First-principles data

1. titanium at the Σ17 (410)[001] symmetric tilt grain boundary in fcc copper, replacing Cu, 1.26 solute atoms per nm²: r²SCAN shortest Ti-Cu distance 2.65 Å, Bader charge of the Ti solute 1.44 e, expansion normal to the boundary, relative to the clean one 0.02 Å